formula & symmetry & case & theory & remark & result \\
\hline
C8H16Mn3N6O16 & P-1 & (011) surface, ending in H over H, OH, OH, OH, ONH, CO and C3H, from the bulk band edges & r2SCAN+U+rVV10 & - & IP 5.18 eV \\
Te$_2$O$_3$F$_2$ & No. 2 & O-on-F antisite (O$_{F}$), site multiplicity 2, Wyckoff letter i, coordinates 0.18, 0.46, 0.71 & hybrid DFT (HSE06) & - & (-/+) thermodynamic transition level above the valence band edge 1.51 eV; (-/+) thermodynamic transition level below the conduction band edge 3.15 eV \\
(010)-oriented ordered Sc$_{0.25}$Al$_{0.75}$N surface & No. 8 & terminated by ScAl$_3$N$_4$ over ScAl$_3$N$_4$ & DFT (r2SCAN) & - & γ$_{surf}$ 1.87 J m⁻² \\
(001)-oriented CsTi$_2$Cl$_7$ surface & No. 11 & terminated by CsCl$_3$ over Ti$_2$Cl & r2SCAN+U+rVV10 & - & E − E$_{VBM}$ of occupied surface states 0.14 eV; azimuthally averaged tensile surface stress 0.1 N/m \\
Mo$_{0.381}$Hf$_{0.619}$S$_2$ & No. 164 & random mixed crystal & r2SCAN+rVV10 & - & average first-neighbour Hf–S interatomic distance 2.53 Å; average first-neighbour Mo–S interatomic distance 2.47 Å \\
InLaO$_3$ & No. 206 & random mixed crystal & hybrid DFT (HSE06) & The cell didn't keep the structure that is given, since its atoms moved up to 0.9 Å from their sites, so its values are those of a distorted form & calculated energy gap including spin-orbit interaction 3.43 eV \\
γ-Sr$_2$GeSe$_4$ & - & Sr vacancy (V$_{Sr}$), Wyckoff position 4b at (0.25, 0.19, 0.45) & hybrid DFT (HSE06) & - & (2-/0) thermodynamic transition level above the valence band edge 0.85 eV; (2-/0) thermodynamic transition level below the conduction band edge 1.85 eV \\
MoS$_{0.5}$Se$_{1.5}$ & No. 194 & random mixed crystal & r2SCAN+rVV10 & - & average first-neighbour Mo–Se interatomic distance 2.53 Å; average first-neighbour Mo–S interatomic distance 2.41 Å \\